Relaxed structures from a DFT study of an O vacancy near the interface of orthorhombic HfO2(100) on amorphous Al2O3

They can include metastable forms and reference structures, such as a clean host or a free molecule. Learned potentials proposed many of the starting structures, and made any amorphous part.

A periodic cell (Al54Hf50O180, charge +2), relaxed in r2SCAN:
284
Lattice="11.2608 0 0 0.0512 11.2991 0 0 0 24.4026" pbc="T T T"
O 7.093 3.948 0.033
O 6.191 1.576 0.098
O 3.616 8.156 0.107
O 7.428 8.731 0.149
O 4.507 10.732 0.097
O 1.386 3.416 0.166
O 4.674 4.468 0.245
O 8.581 6.123 0.155
O 10.05 10.066 0.363
O 8.979 2.187 0.51
O 11.088 6.47 0.533
O 1.835 10.96 0.536
Hf 6.428 11.028 0.924
Hf 4.133 6.368 1.048
Hf 1.912 1.671 1.121
Hf 8.833 4.249 1.127
Hf 11.067 8.348 1.208
Hf 1.068 5.074 1.408
Hf 9.856 0.627 1.538
Hf 5.531 3.018 1.454
Hf 7.52 7.206 1.498
Hf 3.261 9.693 1.459
O 3.775 1.792 1.832
O 8.167 10.9 1.983
O 10.601 4.029 2.082
O 1.556 8.537 2.063
O 5.909 6.158 2.235
O 9.435 7.903 2.402
O 0.446 1.14 2.487
O 7.312 3.395 2.547
O 2.812 5.617 2.514
O 5.111 10.161 2.464
O 6.065 1.193 2.688
O 3.876 7.951 2.723
O 1.643 3.373 2.765
O 8.35 5.646 2.782
O 10.589 10.206 2.819
O 0.411 6.341 3.139
O 7.113 8.498 3.144
O 9.393 1.737 3.238
O 4.898 3.913 3.236
O 2.678 10.859 3.151
Hf 4.358 0.623 3.698
Hf 8.811 9.621 3.677
Hf 11.123 2.878 3.754
Hf 6.595 5.096 3.836
Hf 2.132 7.385 3.763
Hf 7.543 1.818 4.056
Hf 3.079 4.055 4.091
Hf 9.86 6.334 4.056
Hf 5.332 8.602 4.077
Hf 0.832 10.845 4.077
O 3.185 1.987 4.634
O 0.962 8.803 4.644
O 7.703 11.042 4.634
O 9.977 4.3 4.675
O 5.462 6.558 4.723
O 0.173 1.274 5.121
O 2.425 5.795 5.112
O 9.199 8.07 5.079
O 4.698 10.345 5.117
O 6.928 3.518 5.178
O 5.786 1.285 5.354
O 1.314 3.519 5.381
O 8.062 5.803 5.379
O 3.556 8.072 5.36
O 10.327 10.325 5.383
O 8.805 2.005 5.842
O 11.08 6.534 5.826
O 4.332 4.258 5.859
O 6.593 8.801 5.851
O 2.095 11.026 5.853
Hf 10.98 8.589 6.344
Hf 1.967 1.765 6.37
Hf 8.724 4.053 6.382
Hf 4.222 6.317 6.376
Hf 6.503 10.847 6.36
Hf 9.97 0.605 6.684
Hf 5.495 2.845 6.725
Hf 0.965 5.099 6.688
Hf 7.747 7.377 6.707
Hf 3.286 9.641 6.711
O 3.782 1.688 7.324
O 10.537 3.926 7.313
O 6.049 6.241 7.328
O 1.558 8.511 7.267
O 8.306 10.751 7.303
O 0.489 1.091 7.728
O 2.734 5.614 7.683
O 9.517 7.913 7.749
O 7.261 3.38 7.767
O 5.074 10.132 7.798
O 6.153 1.108 8.01
O 1.616 3.333 8.018
O 8.448 5.614 7.971
O 3.946 7.86 7.974
O 10.668 10.135 7.962
O 0.402 6.221 8.447
O 9.391 1.694 8.503
O 4.913 3.962 8.502
O 7.197 8.445 8.543
O 2.732 10.71 8.508
Hf 2.122 7.35 8.917
Hf 4.408 0.532 9.015
Hf 11.081 2.813 9.02
Hf 6.635 5.111 8.989
Hf 8.888 9.678 9
Hf 3.093 3.913 9.306
Hf 9.877 6.344 9.309
Hf 0.858 10.758 9.258
Hf 7.583 1.792 9.403
Hf 5.383 8.49 9.392
O 3.205 1.904 9.933
O 0.923 8.731 9.872
O 10.078 4.318 10.028
O 5.445 6.463 10.047
O 7.676 11.016 9.987
O 2.418 5.667 10.183
O 0.214 1.161 10.297
O 6.989 3.548 10.335
O 9.32 8.111 10.391
O 8.065 5.868 10.506
O 3.439 8.014 10.533
O 4.78 10.236 10.521
O 10.299 10.375 10.582
O 5.733 1.29 10.682
O 1.32 3.419 10.704
O 8.849 1.987 11.157
O 4.32 4.185 11.221
O 11.04 6.568 11.204
O 6.608 8.643 11.212
O 2.131 10.819 11.178
Hf 1.899 1.505 11.502
Hf 3.911 6.174 11.474
Hf 8.574 4.117 11.608
Hf 11.101 8.712 11.606
Hf 6.524 10.774 11.705
Hf 0.716 4.955 11.872
Hf 8.068 7.426 11.888
Hf 10.003 0.594 12.124
Hf 3.438 9.457 12.067
Hf 5.321 2.687 12.187
O 10.331 4.081 12.703
O 2.252 5.946 12.678
O 8.422 10.578 12.656
O 3.41 1.921 12.757
O 1.588 8.451 12.772
O 0.412 1.617 12.901
O 7.089 3.352 12.933
O 8.153 5.707 12.996
O 4.207 7.534 12.992
O 9.701 8.05 13.109
O 11.123 10.284 13.051
O 6.107 0.897 13.157
O 5.229 9.793 13.307
O 7.376 8.174 13.746
O 2.881 10.379 13.846
O 9.401 1.881 13.902
O 1.338 3.868 13.854
Al 10.919 2.91 13.957
Al 5.644 7.956 13.954
O 4.39 3.791 14.087
Al 1.918 7.071 14.051
Al 8.644 9.476 14.065
Al 2.871 2.888 14.152
Al 1.212 9.907 14.178
Al 7.911 2.697 14.331
O 0.26 6.319 14.495
O 5.877 6.123 14.554
Al 7.628 5.731 14.691
Al 6.342 0.33 14.803
Al 10.131 7.352 14.765
Al 4.16 10.002 15.041
Al 4.437 5.208 15.098
O 2.732 5.853 15.241
O 7.689 10.47 15.225
O 1.586 8.406 15.254
O 8.072 4.136 15.362
Al 0.949 4.888 15.403
O 9.986 9.05 15.367
O 6.964 1.804 15.451
O 2.253 2.165 15.535
O 5.124 8.488 15.526
O 10.758 3.801 15.594
O 0.756 10.978 15.588
O 8.837 6.607 15.681
O 4.964 0.058 15.81
Al 1.602 0.951 16.513
O 3.161 9.995 16.524
Al 10.945 9.988 16.563
Al 9.313 3.945 16.659
O 4.41 4.918 16.856
Al 2.19 8.647 16.934
Al 8.119 10.262 16.938
Al 6.012 8.117 17.039
Al 7.251 1.979 17.155
O 1.181 5.231 17.188
O 8.991 2.309 17.302
O 6.582 6.42 17.337
O 7.762 8.592 17.304
O 9.713 10.865 17.402
Al 2.922 5.677 17.474
Al 4.289 11.034 17.505
Al 8.489 6.87 17.639
O 7.188 0.291 17.711
O 3.106 7.4 17.722
O 2.765 0.746 17.849
O 0.396 1.369 17.752
O 0.698 9.187 17.774
O 6.349 3.199 17.862
Al 5.873 4.841 17.868
O 5.281 9.444 17.902
O 8.933 5.077 17.952
O 10.272 7.169 18.186
Al 9.993 1.166 18.284
Al 0.203 5.873 18.546
O 4.998 0.286 19.05
Al 1.596 1.147 19.164
O 3.11 5.377 19.272
Al 11.281 8.351 19.266
Al 6.854 0.145 19.441
O 1.209 7.026 19.424
O 5.804 4.956 19.63
Al 4.972 9.28 19.603
O 1.649 2.907 19.702
O 7.929 6.812 19.678
Al 3.045 7.276 19.743
O 10.151 2.192 19.781
O 10.795 4.795 19.758
O 4.974 7.521 19.815
O 3.189 9.226 19.82
O 8.784 0.247 19.884
Al 8.986 5.163 19.936
O 0.502 11.177 19.949
O 9.756 8.905 20.104
Al 3.035 3.914 20.217
O 4.417 2.855 20.296
O 8.052 3.741 20.295
Al 6.254 6.469 20.317
O 6.441 10.003 20.337
O 6.784 1.65 20.351
Al 0.08 3.271 20.411
Al 6.221 3.398 20.444
O 2.699 0.611 20.521
Al 4.381 1.113 20.461
Al 8.562 2.036 20.618
Al 10.2 10.582 20.637
Al 2.021 10.251 20.736
O 0.796 8.939 20.947
Al 8.848 7.702 21.122
O 9.252 6.005 21.554
O 3.01 7.185 21.768
O 2.521 4.311 21.915
O 4.975 0.324 21.956
O 7.7 8.7 22.049
O 0.225 2.791 22.109
O 6.355 6.257 22.053
Al 6.304 10.287 22.087
O 6.164 3.519 22.259
O 8.698 2.083 22.389
O 0.457 6.34 22.421
Al 0.272 8.098 22.385
O 2.747 10.103 22.411
O 10.239 10.574 22.385
O 5.255 8.894 22.515
Al 2.122 5.908 22.626
Al 3.557 8.553 22.786
Al 1.8 3.001 22.902
O 9.826 7.992 22.89
Al 3.634 0.16 23.12
Al 6.53 7.777 23.098
Al 7.225 2.484 23.345
Al 10.009 6.01 23.278
O 2.744 1.631 23.41
Al 10.153 2.484 23.403
Al 6.015 4.973 23.385
Al 8.816 9.582 23.385
O 7.418 10.875 23.361
O 10 4.238 23.769
O 0.825 8.921 23.808
Al 0.275 10.668 23.781
O 11.137 1.119 24.206
O 5.893 6.668 24.319
O 2.421 5.839 24.351

A periodic cell (Al54Hf50O180), relaxed in r2SCAN:
284
Lattice="11.2608 0 0 0.0512 11.2991 0 0 0 24.4026" pbc="T T T"
O 7.09 3.948 0.019
O 6.174 1.587 0.084
O 3.611 8.155 0.11
O 7.469 8.691 0.126
O 4.495 10.736 0.09
O 1.384 3.407 0.154
O 4.67 4.468 0.231
O 8.585 6.107 0.156
O 10.052 10.052 0.367
O 8.965 2.181 0.507
O 11.088 6.461 0.525
O 1.822 10.957 0.532
Hf 6.409 11.054 0.931
Hf 4.13 6.371 1.05
Hf 1.902 1.666 1.119
Hf 8.825 4.242 1.131
Hf 11.063 8.333 1.212
Hf 1.069 5.068 1.411
Hf 9.846 0.624 1.544
Hf 5.52 3.029 1.455
Hf 7.521 7.198 1.501
Hf 3.253 9.699 1.46
O 3.766 1.802 1.814
O 8.152 10.898 1.965
O 10.599 4.029 2.069
O 1.547 8.548 2.063
O 5.903 6.148 2.222
O 9.429 7.904 2.4
O 0.438 1.146 2.483
O 7.301 3.403 2.54
O 2.808 5.625 2.515
O 5.1 10.173 2.455
O 6.053 1.203 2.679
O 3.865 7.961 2.72
O 1.634 3.384 2.762
O 8.343 5.647 2.779
O 10.565 10.221 2.832
O 0.404 6.353 3.125
O 7.098 8.504 3.124
O 2.665 10.874 3.14
O 9.38 1.748 3.226
O 4.884 3.918 3.23
Hf 4.344 0.637 3.707
Hf 8.793 9.626 3.687
Hf 11.114 2.887 3.761
Hf 6.582 5.11 3.846
Hf 2.123 7.4 3.773
Hf 7.535 1.832 4.064
Hf 3.067 4.071 4.103
Hf 9.853 6.343 4.064
Hf 5.321 8.62 4.082
Hf 0.819 10.856 4.091
O 3.166 2.003 4.619
O 0.953 8.813 4.644
O 7.692 11.059 4.618
O 9.96 4.308 4.658
O 5.437 6.572 4.702
O 0.154 1.29 5.114
O 2.409 5.816 5.117
O 9.184 8.081 5.069
O 4.677 10.364 5.103
O 6.912 3.532 5.173
O 5.776 1.301 5.344
O 1.303 3.541 5.382
O 8.057 5.812 5.365
O 3.548 8.092 5.363
O 10.325 10.334 5.397
O 8.792 2.022 5.831
O 4.315 4.28 5.85
O 11.068 6.546 5.818
O 6.583 8.822 5.818
O 2.076 11.046 5.843
Hf 1.945 1.789 6.385
Hf 8.71 4.073 6.393
Hf 4.211 6.342 6.393
Hf 10.967 8.601 6.374
Hf 6.485 10.866 6.368
Hf 9.945 0.616 6.703
Hf 5.476 2.865 6.734
Hf 0.961 5.125 6.714
Hf 7.733 7.395 6.706
Hf 3.251 9.657 6.731
O 3.767 1.7 7.286
O 10.533 3.953 7.288
O 6.043 6.238 7.279
O 1.531 8.532 7.283
O 8.286 10.768 7.288
O 0.47 1.113 7.717
O 2.735 5.64 7.699
O 9.503 7.923 7.736
O 7.248 3.402 7.757
O 5.047 10.166 7.776
O 6.131 1.14 8.002
O 1.613 3.373 8.027
O 8.422 5.643 7.967
O 3.9 7.905 7.989
O 10.627 10.154 7.988
O 9.378 1.738 8.481
O 4.896 3.972 8.492
O 0.388 6.252 8.452
O 7.163 8.476 8.465
O 2.697 10.751 8.498
Hf 4.379 0.58 9.02
Hf 11.07 2.849 9.022
Hf 6.613 5.131 9.003
Hf 2.119 7.353 8.991
Hf 8.839 9.678 9.039
Hf 9.846 6.366 9.339
Hf 0.831 10.77 9.28
Hf 7.578 1.83 9.405
Hf 3.089 4.007 9.352
Hf 5.375 8.553 9.389
O 3.185 1.959 9.911
O 5.412 6.519 9.912
O 0.932 8.758 9.903
O 7.678 11.096 9.948
O 10.019 4.327 9.977
O 2.432 5.725 10.224
O 0.186 1.195 10.28
O 6.965 3.564 10.349
O 9.248 8.094 10.377
O 8.026 5.847 10.521
O 4.714 10.31 10.475
O 3.514 8.029 10.638
O 10.267 10.388 10.589
O 5.709 1.333 10.675
O 1.299 3.467 10.697
O 6.685 8.841 11.036
O 8.836 2.01 11.155
O 4.344 4.257 11.225
O 11.061 6.581 11.175
O 2.084 10.882 11.17
Hf 1.871 1.561 11.487
Hf 8.593 4.142 11.628
Hf 4.126 6.29 11.632
Hf 10.996 8.703 11.617
Hf 6.483 10.827 11.68
Hf 0.803 5.033 11.884
Hf 7.793 7.373 11.941
Hf 9.969 0.604 12.139
Hf 3.377 9.529 12.071
Hf 5.335 2.752 12.172
O 10.398 4.085 12.641
O 3.413 1.943 12.707
O 2.379 5.886 12.705
O 8.388 10.623 12.654
O 1.484 8.49 12.752
O 0.404 1.613 12.903
O 7.097 3.387 12.944
O 8.273 5.682 13.061
O 9.633 8.046 13.094
O 11.044 10.297 13.081
O 6.127 0.947 13.171
O 5.178 9.83 13.156
O 3.819 7.674 13.351
Al 5.615 7.725 13.812
O 7.357 8.203 13.817
O 9.396 1.922 13.897
Al 10.93 2.94 13.924
O 1.371 3.843 13.868
O 2.842 10.4 13.864
Al 2.096 7.127 14.002
Al 8.652 9.468 14.034
Al 2.889 2.856 14.138
O 4.416 3.744 14.102
Al 1.176 9.871 14.157
Al 7.892 2.699 14.336
O 0.318 6.323 14.407
Al 7.658 5.706 14.712
O 5.902 6.031 14.719
Al 10.147 7.318 14.696
Al 6.375 0.335 14.793
Al 4.203 9.92 14.956
Al 4.458 5.121 15.158
O 7.758 10.515 15.22
O 2.756 5.788 15.318
O 1.578 8.381 15.253
O 8.068 4.113 15.395
Al 0.977 4.926 15.368
O 5.231 8.47 15.421
O 10.005 9.009 15.368
O 6.952 1.813 15.478
O 2.338 2.09 15.521
O 10.775 3.833 15.564
O 0.76 10.939 15.597
O 8.899 6.562 15.7
O 5.049 11.288 15.767
Al 1.651 0.891 16.479
O 3.217 9.919 16.478
Al 9.345 3.964 16.636
Al 10.969 9.925 16.558
O 4.43 4.845 16.913
Al 6.081 8.106 16.933
Al 2.21 8.611 16.908
Al 8.172 10.261 16.918
Al 7.288 1.979 17.168
O 1.162 5.215 17.189
O 9.037 2.311 17.262
O 7.819 8.588 17.277
Al 2.919 5.641 17.437
O 6.621 6.42 17.368
O 9.77 10.852 17.422
Al 4.328 10.965 17.449
Al 8.526 6.858 17.621
O 7.254 0.286 17.724
O 0.465 1.387 17.719
O 3.098 7.362 17.729
O 2.79 0.653 17.829
O 0.729 9.151 17.783
O 6.409 3.189 17.929
Al 5.914 4.835 17.881
O 5.322 9.38 17.866
O 8.953 5.059 17.965
Al 10.067 1.188 18.194
O 10.288 7.144 18.215
Al 0.214 5.842 18.56
O 5.027 0.246 19.002
Al 1.639 1.105 19.14
O 3.101 5.342 19.263
Al 0.043 8.324 19.273
Al 6.878 0.097 19.442
O 1.213 6.989 19.456
O 5.821 4.947 19.643
Al 4.979 9.231 19.56
O 1.658 2.858 19.707
O 7.944 6.799 19.692
Al 3.052 7.236 19.722
O 10.145 2.116 19.75
O 10.803 4.742 19.759
O 4.967 7.486 19.834
O 3.199 9.195 19.798
Al 8.995 5.135 19.934
O 0.524 11.159 19.94
O 8.733 0.177 19.994
O 9.783 8.882 20.111
Al 3.037 3.884 20.208
O 6.764 1.619 20.344
O 4.424 2.829 20.272
O 8.076 3.697 20.295
Al 6.27 6.461 20.318
O 6.418 9.962 20.329
Al 4.426 1.081 20.422
Al 0.074 3.206 20.389
Al 6.234 3.374 20.413
O 2.74 0.575 20.497
Al 8.555 1.975 20.616
Al 10.213 10.564 20.638
Al 2.046 10.225 20.722
O 0.817 8.923 20.952
Al 8.863 7.683 21.118
O 9.269 5.982 21.553
O 3.024 7.163 21.778
O 4.991 0.307 21.943
O 2.517 4.288 21.909
O 7.714 8.696 22.036
O 0.21 2.758 22.096
O 6.382 6.249 22.055
Al 6.314 10.263 22.079
O 6.163 3.515 22.239
O 8.689 2.064 22.388
O 0.465 6.327 22.424
Al 0.282 8.086 22.388
O 2.765 10.083 22.4
O 10.263 10.557 22.389
O 5.272 8.877 22.536
Al 2.129 5.889 22.623
Al 3.573 8.535 22.786
Al 1.787 2.981 22.89
O 9.833 7.975 22.885
Al 3.642 0.152 23.095
Al 6.554 7.764 23.1
Al 7.215 2.486 23.334
Al 10.016 5.994 23.277
O 2.732 1.611 23.391
Al 10.14 2.47 23.403
Al 6.012 4.969 23.374
Al 8.82 9.568 23.388
O 7.412 10.856 23.37
O 9.999 4.222 23.764
O 0.828 8.91 23.813
Al 0.275 10.656 23.789
O 11.125 1.112 24.209
O 5.886 6.664 24.313
O 2.421 5.829 24.351

A periodic cell (Al54Hf50O180, charge +1, net moment 1 μB), relaxed in r2SCAN:
284
Lattice="11.2608 0 0 0.0512 11.2991 0 0 0 24.4026" pbc="T T T"
O 7.093 3.951 0.025
O 6.186 1.583 0.089
O 3.615 8.157 0.105
O 7.45 8.714 0.135
O 4.503 10.734 0.091
O 1.389 3.415 0.159
O 4.673 4.47 0.234
O 8.585 6.117 0.153
O 10.052 10.063 0.362
O 8.972 2.186 0.503
O 11.09 6.469 0.527
O 1.831 10.961 0.531
Hf 6.419 11.044 0.928
Hf 4.133 6.372 1.046
Hf 1.909 1.671 1.119
Hf 8.831 4.248 1.128
Hf 11.065 8.345 1.208
Hf 1.07 5.074 1.407
Hf 9.852 0.628 1.538
Hf 5.527 3.025 1.451
Hf 7.521 7.204 1.498
Hf 3.258 9.697 1.457
O 3.772 1.797 1.821
O 8.162 10.901 1.973
O 10.602 4.03 2.073
O 1.553 8.544 2.061
O 5.908 6.152 2.224
O 9.434 7.905 2.4
O 0.443 1.144 2.482
O 7.308 3.4 2.541
O 2.811 5.622 2.511
O 5.106 10.168 2.458
O 6.06 1.198 2.681
O 3.872 7.958 2.718
O 1.639 3.38 2.762
O 8.348 5.648 2.778
O 10.579 10.214 2.823
O 0.408 6.347 3.132
O 7.106 8.502 3.132
O 2.672 10.867 3.144
O 9.387 1.744 3.229
O 4.892 3.916 3.23
Hf 4.352 0.63 3.701
Hf 8.804 9.624 3.681
Hf 11.12 2.884 3.756
Hf 6.589 5.104 3.838
Hf 2.129 7.393 3.765
Hf 7.54 1.825 4.057
Hf 3.074 4.064 4.095
Hf 9.857 6.339 4.059
Hf 5.327 8.611 4.078
Hf 0.827 10.851 4.082
O 3.176 1.995 4.624
O 0.958 8.808 4.643
O 7.698 11.05 4.625
O 9.97 4.305 4.664
O 5.447 6.565 4.706
O 0.164 1.283 5.115
O 2.417 5.806 5.111
O 9.193 8.076 5.075
O 4.687 10.354 5.108
O 6.92 3.525 5.171
O 5.782 1.292 5.346
O 1.309 3.53 5.38
O 8.061 5.808 5.369
O 3.553 8.082 5.36
O 10.326 10.33 5.388
O 8.8 2.014 5.833
O 11.073 6.54 5.825
O 6.588 8.81 5.832
O 2.084 11.035 5.847
O 4.324 4.269 5.851
Hf 1.956 1.777 6.376
Hf 8.716 4.063 6.385
Hf 4.217 6.33 6.382
Hf 10.976 8.595 6.359
Hf 6.493 10.855 6.363
Hf 9.957 0.611 6.691
Hf 5.487 2.854 6.725
Hf 0.965 5.112 6.7
Hf 7.742 7.386 6.705
Hf 3.266 9.648 6.72
O 3.775 1.692 7.301
O 10.534 3.942 7.3
O 6.049 6.236 7.29
O 1.543 8.517 7.276
O 8.297 10.758 7.295
O 0.478 1.103 7.72
O 2.734 5.628 7.684
O 9.515 7.915 7.746
O 7.254 3.389 7.754
O 5.058 10.15 7.784
O 6.141 1.122 8.004
O 1.617 3.353 8.022
O 8.436 5.628 7.968
O 3.917 7.885 7.982
O 10.648 10.144 7.973
O 9.384 1.717 8.49
O 4.907 3.962 8.492
O 0.403 6.228 8.462
O 7.181 8.459 8.498
O 2.711 10.73 8.503
Hf 4.391 0.557 9.017
Hf 11.076 2.834 9.016
Hf 6.622 5.121 8.991
Hf 2.125 7.349 8.96
Hf 8.864 9.674 9.016
Hf 3.098 3.963 9.326
Hf 9.86 6.352 9.325
Hf 0.842 10.765 9.269
Hf 7.579 1.806 9.401
Hf 5.378 8.522 9.388
O 3.193 1.932 9.921
O 5.418 6.492 9.947
O 0.931 8.744 9.891
O 10.048 4.32 10.009
O 7.672 11.048 9.966
O 2.485 5.707 10.198
O 0.196 1.181 10.284
O 6.984 3.553 10.331
O 9.264 8.096 10.392
O 8.041 5.849 10.512
O 4.734 10.283 10.495
O 3.493 8.02 10.608
O 10.279 10.378 10.583
O 5.723 1.311 10.679
O 1.308 3.455 10.695
O 6.628 8.745 11.115
O 8.838 1.989 11.158
O 4.336 4.209 11.224
O 11.052 6.574 11.184
O 2.099 10.86 11.173
Hf 1.877 1.543 11.49
Hf 8.574 4.12 11.616
Hf 4.02 6.223 11.566
Hf 11.039 8.705 11.611
Hf 6.497 10.79 11.685
Hf 0.732 4.983 11.887
Hf 7.924 7.388 11.912
Hf 9.98 0.593 12.136
Hf 3.385 9.502 12.064
Hf 5.317 2.706 12.188
O 3.401 1.928 12.733
O 10.354 4.067 12.682
O 2.305 5.883 12.673
O 1.528 8.477 12.746
O 8.396 10.595 12.656
O 0.402 1.61 12.9
O 7.09 3.347 12.938
O 8.227 5.678 13.036
O 9.647 8.04 13.093
O 11.076 10.283 13.065
O 6.08 0.889 13.168
O 5.193 9.745 13.212
O 3.904 7.578 13.26
O 7.347 8.178 13.78
O 9.399 1.893 13.912
O 1.349 3.846 13.866
Al 5.598 7.858 13.889
O 2.86 10.396 13.855
Al 10.925 2.916 13.952
Al 2.089 7.104 13.998
Al 8.639 9.459 14.047
O 4.403 3.751 14.099
Al 2.873 2.863 14.15
Al 1.193 9.879 14.164
Al 7.909 2.705 14.34
O 0.308 6.331 14.428
O 5.878 6.081 14.613
Al 7.64 5.727 14.701
Al 10.15 7.326 14.716
Al 6.36 0.332 14.805
Al 4.169 9.964 15.009
Al 4.451 5.153 15.126
O 1.622 8.386 15.237
O 7.72 10.484 15.221
O 2.749 5.803 15.277
O 8.063 4.13 15.387
Al 0.964 4.923 15.374
O 10.002 9.021 15.355
O 6.959 1.81 15.462
O 2.289 2.108 15.526
O 5.173 8.488 15.485
O 10.766 3.826 15.58
O 0.756 10.946 15.589
O 8.874 6.588 15.685
O 4.979 0.023 15.788
Al 1.622 0.907 16.501
O 3.183 9.968 16.513
Al 10.95 9.951 16.555
Al 9.33 3.953 16.652
O 4.427 4.879 16.882
Al 2.203 8.627 16.914
Al 8.14 10.26 16.927
Al 6.045 8.114 16.993
Al 7.272 1.981 17.16
O 1.173 5.232 17.182
O 9.015 2.307 17.289
O 6.604 6.418 17.341
O 7.79 8.588 17.29
Al 2.924 5.66 17.445
O 9.736 10.851 17.405
Al 4.308 11.007 17.483
Al 8.512 6.865 17.623
O 7.214 0.289 17.71
O 0.421 1.363 17.738
O 3.111 7.382 17.719
O 2.779 0.709 17.845
O 0.712 9.163 17.768
O 6.38 3.192 17.9
Al 5.898 4.837 17.874
O 5.305 9.419 17.889
O 8.943 5.07 17.958
O 10.28 7.158 18.2
Al 10.02 1.164 18.257
Al 0.214 5.863 18.548
O 5.014 0.275 19.03
Al 1.614 1.131 19.152
O 3.109 5.362 19.26
Al 11.293 8.34 19.265
Al 6.867 0.129 19.436
O 1.216 7.014 19.435
O 5.814 4.954 19.636
Al 4.981 9.259 19.586
O 1.658 2.889 19.7
O 7.937 6.809 19.683
Al 3.053 7.258 19.726
O 10.158 2.168 19.77
O 10.804 4.779 19.757
O 4.976 7.506 19.822
O 3.198 9.214 19.809
O 8.779 0.227 19.903
Al 8.994 5.156 19.932
O 0.514 11.168 19.943
O 9.77 8.897 20.104
Al 3.042 3.903 20.208
O 6.787 1.637 20.349
O 4.425 2.844 20.285
O 8.066 3.727 20.293
Al 6.266 6.466 20.317
O 6.438 9.991 20.332
Al 4.398 1.1 20.444
Al 0.085 3.251 20.401
Al 6.232 3.387 20.429
O 2.715 0.598 20.512
Al 8.567 2.018 20.613
Al 10.21 10.574 20.634
Al 2.034 10.24 20.728
O 0.806 8.934 20.947
Al 8.857 7.697 21.118
O 9.263 5.998 21.551
O 3.02 7.176 21.769
O 4.982 0.319 21.948
O 2.524 4.303 21.908
O 7.708 8.7 22.04
O 0.225 2.783 22.103
O 6.371 6.255 22.052
Al 6.309 10.281 22.083
O 6.17 3.518 22.248
O 8.7 2.076 22.384
O 0.463 6.336 22.42
Al 0.279 8.094 22.385
O 2.757 10.095 22.404
O 10.247 10.57 22.383
O 5.265 8.889 22.519
Al 2.128 5.902 22.621
Al 3.567 8.546 22.783
Al 1.8 2.996 22.895
O 9.831 7.987 22.886
Al 3.638 0.158 23.108
Al 6.544 7.773 23.097
Al 7.228 2.486 23.34
Al 10.014 6.005 23.276
O 2.742 1.624 23.4
Al 10.152 2.481 23.4
Al 6.016 4.972 23.377
Al 8.818 9.577 23.385
O 7.417 10.869 23.363
O 10.001 4.233 23.765
O 0.827 8.919 23.808
Al 0.276 10.665 23.782
O 11.133 1.119 24.205
O 2.423 5.837 24.348
O 5.89 6.669 24.314
